Simulation summary

scandium titanium nitride ScTiN2 [No. 59], under uniaxial strain of +2% in the [010] direction by DFT-PBE -> average DOS within approximately ±0.2 eV of the Fermi level 0.317 states/eV per atom, strain energy 5.197 meV per atom, tension-positive uniaxial stress 7.825 GPa
zirconium nickel antimonide Zr5NiSb9 [No. 85] by DFT-PBE -> net magnetization 0.00 Bohr magnetons per atom
manganese iron nitride MnFe3N [No. 221], uniaxially strained by -3% along [110], zero transverse strain by WC -> average DOS within approximately ±0.2 eV of the Fermi level 1.200 states/eV per atom, spin polarization P close to the Fermi level 64.52 %, maximum spin magnetic moment on a single atom 3.270 Bohr magnetons
platinum silicide Pt7Si4 [No. 44], under 4 GPa pressure by DFT-PBEsol -> average DOS within approximately ±0.4 eV of the Fermi level 0.317 states/eV per atom
gallium phosphide GaP [No. 166], +1.5% (0001) biaxial strain by GW (G0W0@PBE) -> calculated band-gap energy 1.43 eV; vs experiment: unstrained GaP (sphalerite, F-43m): band gap 2.24 eV (298 K)
niobium arsenide NbAs [No. 109] by DFT-PBEsol -> GH 91.76 GPa, E_VRH 234.8 GPa, elastic stiffness c11 292.7 GPa, elastic stiffness c12 158.8 GPa, elastic stiffness c13 117.6 GPa, elastic stiffness c33 242.0 GPa
Pd1 S4 Se2 Ta2, 2D slab, under an in-plane biaxial strain of +2% by DFT-PBE -> E_vac − EF 5.50 eV
intermetallic IrPtCu6 [No. 187] by DFT-PBE -> average DOS within approximately ±0.2 eV of the Fermi level 0.594 states/eV per atom